Calculated properties

[transition-state theory on ωB97M-V//r2SCAN+rVV10] amorphous HfO2 with 6.7 OH per nm², reaction [C6H6N]* + Hf(OiPr)4 → OiPr* + [C6H6N]Hf(OiPr)3 (Hf(OiPr)4 = tetraisopropoxohafnium) at a full inhibitor layer of aniline (bound by aniline + OH* → C6H6N* + H2O; 4.2 per nm²), less one molecule per cell,, 1.19 nm² cell, gas at 10 Pa (remark: not checked against measurements; crowded by its periodic images; from a constrained structure, not a true saddle; one patch of a glass that a learned potential made; with estimated vibrations): Arrhenius activation energy of the reaction from the adsorbed state (250 °C) = 0.43 eV, log10 of the rate constant of the reaction from the adsorbed state in s⁻¹ (250 °C) = 5.0
[r2SCAN+rVV10] bare W(110) surface, reaction HfCl4 → HfCl3* + Cl* at a full inhibitor layer of CF3C2H4SH (bound by CF3C2H4SH → C3H4SF3* + ½ H2; 6.1 per nm²), 1.48 nm² cell (remark: not checked against measurements; a product has no bond to the surface, and might desorb; includes a rearrangement of the surface; the inhibitors move aside, over an unknown barrier): reaction energy (from the separated reactants to the adsorbed products) = 0.47 eV